Simulation summary

r²SCAN on HSE06 geometries run on wurtzite aluminum nitride, interstitial nitrogen (N_i), charge 0, spin 1/2, about Cs symmetry, nucleus: N with 1 N at 1.36 Å and 3 Al at 1.84 to 2.23 Å, part of the defect, 1.36 Å from the atom with the most spin (remark: in a test radical the isotropic part was over 25% off the all-electron value) finished: ¹⁴N isotropic hyperfine coupling constant = 12.2 MHz, ¹⁴N anisotropic hyperfine constant b (A∥ = a + 2b) = 13.4 MHz
DD-PBE0 on HSE06 geometries run on beta-Si3N4 (P63/m), interstitial Ti, charge 0, spin 1, about Ci symmetry, nucleus: N with 3 Si at 1.73 to 1.74 Å, 3.29 Å from the atom with the most spin, mean of 2 alike (remark: this charge is never the stable one) finished: ¹⁴N isotropic hyperfine coupling constant = 2.86 MHz, ¹⁴N anisotropic hyperfine constant b (A∥ = a + 2b) = 0.44 MHz, ¹⁴N quadrupole coupling constant e²qQ/h = -2.35 MHz, Voronoi spin population of the atom = 0.031 electrons
hybrid DFT (HSE06) run on beta-gallium oxide (C2/m), nitrogen–nitrogen complex (N_O–N_O), charge +1, spin 1/2, on the O site with 3 Ga at a mean 1.87 Å and the O site with 3 Ga at a mean 1.87 Å, about C2h symmetry, nucleus: N with 1 N at 1.37 Å and 3 Ga at 1.97 to 2.30 Å, part of the defect and with the most spin, mean of 2 alike (remark: this charge is never the stable one) finished: ¹⁴N isotropic hyperfine coupling constant = 16.2 MHz, ¹⁴N anisotropic hyperfine constant b (A∥ = a + 2b) = 20.2 MHz, ¹⁴N quadrupole coupling constant e²qQ/h = -3.80 MHz, EFG asymmetry (Vxx − Vyy)/Vzz = 0.69, Voronoi spin population of the atom = 0.384 electrons, PAW-sphere s spin population of the atom = 0.010 electrons
DD-PBE0 on HSE06 geometries run on sinoite (disilicon dinitride oxide), carbon–vacancy complex (C_N–V_N), charge -1, spin 1/2, about C1 symmetry, nucleus: N with 3 Si at 1.70 to 1.77 Å, 4.47 Å from the atom with the most spin finished: ¹⁴N isotropic hyperfine coupling constant = 18.0 MHz, ¹⁴N anisotropic hyperfine constant b (A∥ = a + 2b) = 2.78 MHz, ¹⁴N quadrupole coupling constant e²qQ/h = -2.15 MHz, Voronoi spin population of the atom = 0.056 electrons
hybrid DFT (HSE06) run on wurtzite gallium nitride, arsenic–vacancy complex (As_N–V_N), charge 0, spin 1/2, about Cs symmetry, nucleus: N with 4 Ga at 1.92 to 1.97 Å, 4.7 Å from the atom with the most spin finished: ¹⁴N isotropic hyperfine coupling constant = 29.9 MHz, ¹⁴N anisotropic hyperfine constant b (A∥ = a + 2b) = 3.80 MHz, ¹⁴N quadrupole coupling constant e²qQ/h = -0.15 MHz, EFG asymmetry (Vxx − Vyy)/Vzz = 0.64, Voronoi spin population of the atom = 0.080 electrons, PAW-sphere s spin population of the atom = 0.010 electrons
r²SCAN on HSE06 geometries run on monoclinic hafnium oxide, magnesium–nitrogen complex (Mg_Hf–N_O), charge +2, spin 1/2, on the O site with 3 Hf at a mean 2.08 Å, about C1 symmetry, nucleus: N with 2 O at 1.31 to 1.36 Å, 1 Mg at 2.03 Å and 1 Hf at 2.61 Å, part of the defect and with the most spin (remark: in a test radical the isotropic part was over 25% off the all-electron value) finished: ¹⁴N isotropic hyperfine coupling constant = 41.7 MHz, ¹⁴N anisotropic hyperfine constant b (A∥ = a + 2b) = 34.5 MHz
hybrid DFT (HSE06) run on diamond (carbon), substitutional nitrogen dopant (N_C), charge 0, spin 1/2, about C3v symmetry, nucleus: N with 3 C at 1.47 Å, part of the defect, 2.04 Å from the atom with the most spin finished: ¹⁴N isotropic hyperfine coupling constant = 82.2 MHz, ¹⁴N anisotropic hyperfine constant b (A∥ = a + 2b) = 10.8 MHz, ¹⁴N quadrupole coupling constant e²qQ/h = -5.75 MHz, EFG asymmetry (Vxx − Vyy)/Vzz = 0.00, Voronoi spin population of the atom = 0.184 electrons, PAW-sphere s spin population of the atom = 0.027 electrons